First-principles data

We ran DFT-r2SCAN on AlN (aluminium nitride) (P6_3mc, No. 186) (WZ, [10-10] tension, other σij = 0) (remark: not checked against measurements; the crystal gives way abruptly) and found that its engineering tensile strain at peak stress is 15.6 %.
When NiAl (nickel monoaluminide) (Pm-3m, No. 221) (tensile loading in the [211] direction, uniaxial stress state) is calculated with DFT-PBEsol (remark: not checked against measurements), the engineering tensile strain at peak stress is 20 %.
When Ir (Fm-3m) (in tension along [221], other stresses relaxed) is calculated with DFT-r2SCAN (remark: not checked against measurements; in r2SCAN an instability sets in before the peak), the engineering tensile strain at peak stress is 10 %.
We ran DFT-r2SCAN on RuAl (ruthenium monoaluminide) (Pm-3m, No. 221) (tensile loading in the [211] direction, uniaxial stress state) (remark: not checked against measurements; run without spin, though a magnetic state lies lower at the highest stress; in r2SCAN an instability sets in before the peak) and found that its engineering tensile strain at peak stress is 20 %.
We ran RPBE on Au (Fm-3m) (in tension along [110], other stresses relaxed) (remark: not checked against measurements; so low a stress is rough, and there may be a later peak) and found that its engineering tensile strain at peak stress is 5.0 %.
When Ti (P63/mmc) (in tension along [10-10], other stresses relaxed) is calculated with DFT-r2SCAN (remark: not checked against measurements; in r2SCAN the structure is unstable, or nearly so, even before it's strained; run without spin, though a magnetic state lies lower at the highest stress; sensitive to the electronic smearing; earlier instabilities weren't tested), the engineering tensile strain at peak stress is 20 %.
When Si (elemental silicon) (Fd-3m, No. 227) (tensile loading in the [221] direction, uniaxial stress state) is calculated with DFT-PBEsol (remark: not checked against measurements), the engineering tensile strain at peak stress is 20 %.
We ran RPBE on Cu (copper) (Fm-3m, No. 225) (tensile loading in the [210] direction, uniaxial stress state) (remark: not checked against measurements) and found that its engineering tensile strain at peak stress is 7.5 %.
We ran RPBE on Mo (molybdenum) (Im-3m, No. 229) (tensile loading in the [221] direction, uniaxial stress state) (remark: not checked against measurements; in r2SCAN an instability sets in before the peak) and found that its engineering tensile strain at peak stress is 25 %.
When CoSi2 (cobalt disilicide) (Fm-3m, No. 225) (fluorite structure, uniaxial tension along [110], all other stress components relaxed) is calculated with DFT-r2SCAN (remark: not checked against measurements; in r2SCAN an instability sets in before the peak), the engineering tensile strain at peak stress is 16.2 %.
We ran RPBE on GaP (gallium(III) phosphide) (F-43m, No. 216) (tensile loading in the [100] direction, uniaxial stress state) (remark: not checked against measurements) and found that its engineering tensile strain at peak stress is 32.5 %.
When BAs (F-43m) (in tension along [111], other stresses relaxed) is calculated with DFT-r2SCAN (remark: not checked against measurements), the engineering tensile strain at peak stress is 15 %.